Crystal; System; Method; Remark; H(298 K) − ΣH(free reactants, 298 K) [kJ/mol]
pre-reaction complex of the gas-phase protolysis RuF5 + N2H4 → Ru(NH2NH)F4 + HF; S = 3/2; PBE0-D3(BJ)//ωB97X-D3(BJ); "not checked against measurements; spin-contaminated"; -166.6
pre-reaction complex for the gas-phase reaction MoOF4 + Si(NH2)(OSiH3)3 → MoO(NHSi(OSiH3)3)F3 + HF; "singlet; second reactant: a molecular model of an amino group on oxide; surface modeled: silicon oxynitride"; r²SCAN-D4//ωB97X-D3(BJ); not checked against measurements; -86.5
reactant complex (RC) of the oxidative addition Co(CH2CHCH2)(CO)2(g) + NH3(g) → CoH(CH2CHCH2)(NH2)(CO)2(g); S = 0; ωB97M-V//ωB97X-D3(BJ); not checked against measurements; -35.0
the reactant complex of the gas-phase ligand exchange TaI5 + Al(C2H5)3 → Ta(C2H5)I4 + Al(C2H5)2I; singlet; ωB97M-V//ωB97X-D3(BJ); not checked against measurements; -40.0
intermediate of the gas-phase oxidative addition Ru(cod)(CO)2 + H2 → RuH2(cod)(CO)2; "singlet, with both the old and the new bonds; cod: 1,5-cyclooctadiene"; ωB97M-V//ωB97X-D3(BJ); not checked against measurements; -63.6
intermediate complex in the ligand exchange Co(CH2CHCH2)(CO)3 + AlH3 → CoH(CO)3 + AlH2(CH2CHCH2) in the gas phase; singlet, both breaking and forming bonds present, off the reaction path; r²SCAN-D4//ωB97X-D3(BJ) (ωB97X-V for some structures); not checked against measurements; -60.5
reactant complex of the gas-phase reaction Ru(C2H5)Cp(CO) + SiH3OH → RuH(OSiH3)(C2H5)Cp(CO); "singlet; second reactant: a molecular model of a lone silanol, in its smallest model; surface modeled: silica"; ωB97M-V//ωB97X-D3(BJ); not checked against measurements; -29.9
the product complex of the gas-phase silylation Ni(acac)2 + SiH4 → Ni(SiH3)(acac) + Hacac; "triplet; Hacac: acetylacetone (enol), acac: acetylacetonate"; PBE0-D3(BJ)//ωB97X-D3(BJ); "not checked against measurements; a ground state's spin is unsure"; 71.8
reactant complex (RC) of the oxidative addition RhCl(CO)(g) + H2O(g) → RhH(OH)Cl(CO)(g); 2S+1 = 3; PBE0-D3(BJ)//ωB97X-D3(BJ); not checked against measurements; -54.7
pre-reaction complex of the gas-phase protolysis BCl3 + N2H4 → BCl2NHNH2 + HCl; S = 0; ωB97M-V//ωB97X-D3(BJ); not checked against measurements; -127.1
post-reaction complex of the silylation Nb(CH3O)5 + SiH4 → Nb(CH3O)4(SiH3) + CH3OH in the gas phase; S = 0; r²SCAN-D4//ωB97X-D3(BJ); not checked against measurements; 75.8
product complex of the gas-phase reaction RuCp2 + SiH(OSiH3)3 → RuHCp + Si(OSiH3)3(cyclo[CHCHCHCHCH]); "singlet; second reactant: a molecular model of a hydride; surface modeled: silica"; ωB97M-V//ωB97X-D3(BJ); not checked against measurements; 56.4
the reactant complex of the gas-phase protolysis ScCl3 + CH3OH → Sc(CH3O)Cl2 + HCl; singlet; PBE0-D3(BJ)//ωB97X-D3(BJ); not checked against measurements; -133.0
reactant complex of the gas-phase reaction CH3C(O)OH + Si(OH)(OSiH3)3 → H2O + Si(OSiH3)3(OC(O)(CH3)); "singlet; second reactant: a molecular model of a lone silanol; surface modeled: silica"; ωB97M-V//ωB97X-D3(BJ); not checked against measurements; -45.0
reactant complex (RC) of the oxidative addition Rh(CH2CHCH2)(CO)(g) + CH3CH2I(g) → Rh(CH2CHCH2)(C2H5)I(CO)(g); S = 0; PBE0-D3(BJ)//ωB97X-D3(BJ); not checked against measurements; -106.8
the reactant complex of the gas-phase protolysis Al(CH3CH(CH3)O)(CH3)2 + HCOOH → Al(HCOO)(CH3)2 + CH3CH(CH3)OH; singlet; r²SCAN-D4//ωB97X-D3(BJ); not checked against measurements; -43.4
intermediate of the gas-phase ligand exchange Ir(acac)(CO)2 + Si2H6 → IrH(CO)2 + CH3C(O)CHC(CH3)OSiH2SiH3; "singlet, whose only reacting bonds are the old Ir-O and the new Ir-H; acac: acetylacetonate"; PBE0-D3(BJ)//ωB97X-D3(BJ); not checked against measurements; -41.1
the reactant complex of the gas-phase reaction MoO2Br2 + B(OH)(OSiH3)2 → MoO(OB(OSiH3)2)(OH)Br2; "singlet; second reactant: a molecular model of boron's hydroxyl; surface modeled: silica"; PW6B95-D3(BJ)//ωB97X-D3(BJ); not checked against measurements; -28.8
product-side complex on the gas-phase ligand-exchange pathway from NbBr5 + Zn(C2H5)2 to Nb(C2H5)Br4 + Zn(C2H5)Br; S = 0; PBE0-D3(BJ)//ωB97X-D3(BJ); not checked against measurements; -117.8
reactant complex of the gas-phase oxygen transfer MoOCl3 + CO → MoCl3 + CO2; S = 1/2; ωB97M-V//ωB97X-D3(BJ); not checked against measurements; -43.7
the product complex of the gas-phase ligand exchange TaBr5 + Al(C2H5)3 → Ta(C2H5)Br4 + Al(C2H5)2Br; singlet; r²SCAN-D4//ωB97X-D3(BJ); not checked against measurements; -110.7
the reactant complex of the gas-phase reaction Ru(chd)(CO)2 + Si(OH)(NH2)3 → RuH(OSi(NH2)3)(chd)(CO)2; "singlet; second reactant: a molecular model of a silanol on nitride; surface modeled: silicon nitride; chd: 1,3-cyclohexadiene"; PW6B95-D3(BJ)//ωB97X-D3(BJ); not checked against measurements; -100.8
reactant complex (RC) of the oxidative addition NiCl2(g) + Si2H6(g) → Ni(SiH3)2Cl2(g); 2S+1 = 3; PW6B95-D3(BJ)//ωB97X-D3(BJ); not checked against measurements; -39.6
the reactant complex of the gas-phase reaction HfCpCl3 + Si(OH)(NH2)3 → Hf(OSi(NH2)3)CpCl2 + HCl; "singlet; second reactant: a molecular model of a silanol on nitride; surface modeled: silicon nitride"; r²SCAN-D4//ωB97X-D3(BJ); not checked against measurements; -94.5
reactant complex of the gas-phase abstraction Al(CH3CH(CH3)O)(CH3)2 + OH → Al(CH3CH(CH2)O)(CH3)2 + H2O; S = 1/2; PW6B95-D3(BJ)//ωB97X-D3(BJ); not checked against measurements; -218.4
pre-reaction complex of the gas-phase ligand exchange MoO2F2 + AlH3 → MoH(O)2F + AlH2F; S = 0; PBE0-D3(BJ)//ωB97X-D3(BJ); not checked against measurements; -128.3
the product complex of the gas-phase abstraction WBr5 + SiH3 → WBr4 + SiH3Br; triplet; ωB97M-V//ωB97X-D3(BJ); "not checked against measurements; strong spin-orbit coupling is left out"; -249.6
the reactant complex of the gas-phase protolysis NbF5 + N2H4 → Nb(NH2NH)F4 + HF; singlet; PBE0-D3(BJ)//ωB97X-D3(BJ); not checked against measurements; -118.7
the reactant complex of the gas-phase ligand exchange In(CH3)3 + Zn(C2H5)2 → In(C2H5)(CH3)2 + Zn(C2H5)(CH3); singlet; ωB97M-V//ωB97X-D3(BJ); not checked against measurements; -29.0
product-side complex on the gas-phase ligand-exchange pathway from ZnCl2 + Al(CH3)3 to Zn(CH3)Cl + Al(CH3)2Cl; S = 0; r²SCAN-D4//ωB97X-D3(BJ); not checked against measurements; -159.7
product complex for MoOF4 + SiH(NH2)3 → MoH(O)F3 + SiF(NH2)3 in the gas phase; "singlet; second reactant: a molecular model of a hydride on nitride; surface modeled: silicon nitride"; ωB97M-V//ωB97X-D3(BJ); not checked against measurements; -131.2
pre-reaction complex of the gas-phase protolysis ScBr3 + HCl → ScBr2Cl + HBr; S = 0; PW6B95-D3(BJ)//ωB97X-D3(BJ); not checked against measurements; -56.7